DFT results

[OFR2] InAl2 (R-3m) (remark: doubtful): average electron speed at the Fermi level = 10.64 10⁵ m/s
[PBEsol] ordered Hf0.5Zr0.5O2 (Pmn21): lowest optical-branch frequency at the BZ center (negative for an imaginary mode) = 89.98 1/cm, relative permittivity ε_r (electronic contribution, averaged over directions) = 6.030, long-wavelength refractive index n_∞ averaged over polarisation directions = 2.456
[HISS] Pt4AgTi5 (Pmmm): electronic density of states near the Fermi level (within about 0.4 eV) = 0.603 states/eV per atom
[r2SCAN] Pd3PtSn4 (Pm): ΔE_f = -0.5 eV per atom
[rev-vdW-DF2] Mg2CdZnO4 (I-42m), (001) in-plane biaxial strain of +0.8%: theoretical minimum direct energy gap = 1.400 eV
[PBEsol] TaWRu (Amm2): bulk modulus K = 276 GPa
[vdW-DF-cx] GaAl2P3 (P3m1), (0001) in-plane biaxial strain of -1.2%: theoretical band-gap energy = 1.4 eV
[r2SCAN] ordered SrS0.25Se0.75 (Pmmm): lowest optical-branch frequency at the BZ center (negative for an imaginary mode) = 72.14 1/cm, lattice thermal conductivity (κ_xx + κ_yy + κ_zz)/3 at 300 K = 8.274 W/m·K, average lattice thermal conductivity of the isotopically pure crystal at 300 K = 8.476 W/m·K
[HSE06] skutterudite iridium triantimonide, (111) in-plane biaxial strain of -2.4%: theoretical band-gap energy = 0.7 eV
[LDA] In3AsSb2 (P3m1): V/N = 31 Å3/atom
[LDA] Ca6MgCd3Ga2 (I4mm): electronic density of states near the Fermi level (within about 0.4 eV) = 0.608 states/eV per atom
[PET-MAD-S 1.6+D3(BJ) (machine-learned potential)] MgAs2P2 (P21/c): V/N = 21 Å3/atom
[PBEsol] NaLiAu2Pb2Te4 (P2): direction-averaged hole mass m_h (harmonic mean) = 0.495 mₑ, polycrystalline shear modulus in the Voigt-Reuss-Hill approximation = 9.35 GPa, aggregate Young's modulus Y (VRH) = 25.14 GPa, Γ-point frequency of the computational cell's topmost phonon branch = 270.6 1/cm, alloy formation enthalpy from the P2/c parent compounds NaAuPbTe2 and LiAuPbTe2 = -4.309 meV/atom, polycrystalline Poisson's ratio ν (Hill average) = 0.345
[PBEsol] YSc2In3TeS5 (Cm) (remark: doubtful): ε_s = 29
[HSE06+D3(BJ)] Mg2SeCl2 (P-3m1): theoretical band-gap energy = 4.0 eV
[r2SCAN] MnRuNiAl (F-43m), +2.25% uniaxial strain parallel to [001]: V/N = 13 Å3/atom
[r2SCAN] HfTi2GeC4 (P3m1): V/N = 13 Å3/atom
[r²SCANh] Zn3S2Te (I-4m2), +3.6% biaxial strain in the (001) plane: theoretical band-gap energy = 2.3 eV
[r2SCAN] CuAgCdSnS4 (I-4): V/N = 23 Å3/atom
[MACE-MPA-0+D3(BJ) (machine-learned potential)] ordered Cd0.5Hg0.5Se (I-42d): ΔE_f = -0.4 eV per atom
[HSE12s] SrNiGe3 (Fmm2): theoretical band-gap energy = 0.0 eV
[r2SCAN] BaCaBi2O4I2 (Amm2), (001) in-plane biaxial strain of +2% (remark: without LO-TO splitting): highest optical phonon frequency at Γ = 519 1/cm
[PET-OMat-S (machine-learned potential)] CoAu2CuSn2 (Immm) (remark: not the ground state): bulk modulus K = 95 GPa
[PET-OMat-S (machine-learned potential)] Na3VH6 (R-3), at the lattice parameters of Na3CrH6: lowest optical-branch frequency at the BZ center (negative for an imaginary mode) = -225.5 1/cm